Computed values

MACE-MPA-0 (machine-learned potential) gives Se substituting for N (site 3 of 4) in Sc5AlN6 (P2/m) (1 in 12) a substitution energy of 3.04 eV.
DFT (PBE) predicts that substitutional As on the Si site (AsSi) (next to 1 Mo, 5 Si and 4 W) in Mo1 Si6 W2 (No. 69) (1 of 18 replaced) (remark: doubtful: it includes the strain energy of another functional's geometry) has a substitution energy of 1.19 eV.
SevenNet-0 (machine-learned potential) gives F substituting for H in fluorite-type NbH2 (Fm-3m) (1 in 16) a substitution energy of -2.12 eV.
PBE+D3(BJ) gives substitutional In on the Mo site (InMo) in ordered W0.5Mo0.5S2 (No. 187) (1 of 4 replaced) a substitution energy of 5.57 eV.
MACE-MPA-0 (machine-learned potential) gives As substituting for Se in MoReS3Se (P3m1) (1 in 4) (remark: doubtful: it includes the strain energy of another functional's geometry) a substitution energy of -0.33 eV.
DFT (r2SCAN) gives substitutional Bi on the Pb site (BiPb) in Pb1 S1 Se2 Sn2 (No. 156) (1 of 4 replaced) a substitution energy of 1.27 eV.
PET-OMat-S (machine-learned potential) gives substitutional Sn on the Si site (SnSi) in 3C-SiC (No. 216) (1 of 16 replaced) a substitution energy of 2.81 eV.
DFT (PBE) gives Ga substituting for Al (site 2 of 2) in NbNiAl2 (I-4m2) (1 in 18) (remark: doubtful: it includes the strain energy of another functional's geometry) a substitution energy of 0.14 eV.
DFT (PBEsol) gives substitutional Ga on the Si site (GaSi) in ordered Sn0.375Si0.125Ge0.5 (No. 215) (1 of 4 replaced) a substitution energy of -0.24 eV.
PET-OMat-S (machine-learned potential) predicts that Si substituting for N (site 2 of 6) in Ga7AlN8 (Cm) (1 in 24) has a substitution energy of 5.19 eV.
DFT (PBEsol) gives substitutional Cl on the F site (ClF) (site 4 of 4) in Al2 F9 Ga1 (No. 65) (1 of 18 replaced) a substitution energy of 3.76 eV.
PET-OMat-S (machine-learned potential) predicts that substitutional Ti on the In site (TiIn) in In1 N3 Sc1 Y1 (No. 44) (1 of 9 replaced) has a substitution energy of -3.73 eV.
DFT (r2SCAN) gives substitutional Cd on the Zn site (CdZn) in 2H-ZnS (1 of 18 replaced) a substitution energy of 0.52 eV.
DFT (PBEsol) predicts that substitutional Al on the Ir site (AlIr) in rutile-type IrO2 (1 of 8 replaced) has a substitution energy of -5.56 eV.
rev-vdW-DF2 predicts that substitutional In on the Zn site (InZn) in Ge1 Li2 Zn1 (No. 216) (1 of 8 replaced) (remark: doubtful: it includes the strain energy of another functional's geometry) has a substitution energy of 1.12 eV.
PET-MAD-S 1.6 (machine-learned potential) predicts that substitutional As on the Sb site (AsSb) in Ga3 S4 Sb1 (No. 139) (1 of 4 replaced) has a substitution energy of 0.02 eV.